Simulation summary

According to PET-MAD-S 1.6 (machine-learned potential), the zinc-blende AlAs (1 1 0) surface (12.2 Å film) has a surface energy of 0.83 J/m^2.
Experimentally, Th (Fm-3m) has a work function of 3.36 eV. According to r2SCAN+SOC, the (110) surface of Th (Fm-3m) (7.0 Å film) has a work function Φ of 3.20 eV.
According to PBE, C-site N (site 5 of 5) in trigonal W2Si3C5 (P3m1) (6.67% N) (remark: doubtful: the cells may differ in a second way, such as a distortion that only some of them made, so their differences needn't come from the stated change) has a DOS within ~0.4 eV of EF of 0.342 states/eV per atom.
At the HSE06 level, a neutral Si vacancy in β-Si3N4 (P63/m) (28-atom cell) shows a theoretical HOMO-LUMO energy gap ΔEHL of 0.000 eV.
At the PBEsol level, PbSi2Ge3 (Imm2) shows a ΔEf of 0.14 eV/atom.
According to r2SCAN, orthorhombic NiCoSi2 (Pmc2_1) has a DOS within ~0.4 eV of EF of 0.307 states/eV per atom.
Experimentally, bulk CdO (rocksalt, Fm-3m) has a band gap of 0.84 eV (300 K, indirect). At the PBE level, the zinc-blende CdO (1 1 0) surface (9.1 Å film) shows a theoretical band gap of 0.55 eV.
At the PET-OMat-S+D3(BJ) (machine-learned potential) level, hexagonal Hg3AsSe3SI (P6_3mc) shows a cell volume per atom of 27.7 Å3/atom.
According to r2SCAN, hexagonal AgCaP (P-62m) has a theoretical band gap of 0.00 eV.
According to PBE, C-site B (site 4 of 4) in tetragonal Si2C3 (I-4m2) (3.33% B) has a theoretical widest band gap in the vicinity of the Fermi level of 1.094 eV and a theoretical HOMO-LUMO energy gap ΔEHL of 0.000 eV.
According to r2SCAN, an ultrathin sheet of trigonal WSSe (P-3m1) (2 layers) has an electron effective mass of 0.56 m₀.
At the PBE level, a neutral S vacancy in 2H-MoS2 (24-atom cell) shows a theoretical widest band gap in the vicinity of the Fermi level of 0.242 eV and a theoretical HOMO-LUMO energy gap ΔEHL of 0.242 eV.
In experiments on SnO2 (P42/mnm), the electron affinity is 4.8 eV. At the PBE level, the rutile SnO2 (1 0 1) surface (10.8 Å film) shows an electron affinity of 6.61 eV.
At the PBE level, the trigonal ordered Ga0.5Al0.5N (11-20) surface (P3m1) (6.3 Å film) shows an electron affinity of 3.66 eV.
According to PBE, the orthorhombic ordered Hf0.25Zr0.75O2 (0 0 1) surface (Immm) (10.4 Å film) has an average nearest-neighbor distance ⟨dNN⟩ of 2.037 angstrom, a distance between the top and bottom atomic planes of the slab of 9.517 angstrom and a smallest interatomic separation of 1.975 angstrom.
At the SCAN level, the (11-20) surface of α-GeTe (R3m) (4.2 Å film) shows an ionization energy of 4.48 eV.